At the DFT (PBEsol) level, tetragonal MnFeNi6 (P4/mmm, No. 123) shows a net moment of 1.22 μB/atom. According to LAK, TiTaO4 (Cmmm) has a net moment of 0.15 μB/atom.